[MACE-MPA-0 (machine-learned potential)] Sc5IrZn4 (space group P4/mmm): lowest ω_opt(Γ) (< 0 if imaginary) = 57.67 cm⁻¹
[PBEsol] PdSi₂Y₃Zn₃ (space group P6̄2m, no. 189), (101̄0) surface plane, 5.9 Å thin film: vacuum work function = 3.14 eV
[B3LYP] Ba3In2O4S2 (space group I4/mmm), neutral O vacancy, 33-atom cell: calculated widest band gap in the vicinity of the Fermi level = 1.387 eV, calculated gap between the highest occupied and lowest unoccupied levels = 1.387 eV
[r2SCAN+D3(BJ)] SnS2 (space group C2/m), Bi substituting for S, 1 in 24: unit-cell parameter a = 10.71 Å, lattice constant b = 6.466 Å, unit-cell parameter c = 6.168 Å, average bond length at the dopant site (2 nearest neighbors) = 2.883 Å, per-atom volume change ΔV/V_0 = 2.005 %